Simulation summary

Compound, Case, Method, Remark, "dE_f/dε_∥ ((001) biaxial strain, tension positive, charge state -1, EF = E_VBM) [meV/%]", "Formation energy strain slope, uniaxial tension ∥ [100], q = -1, EF − E_VBM = 0 [meV/%]"
monoclinic HfO2, "substitutional mercury impurity at the hafnium site, charge-state-specific ground-state geometry", DD-r2SCAN, the supercell may bias an open shell's anisotropy; not checked against measurements, -193, -102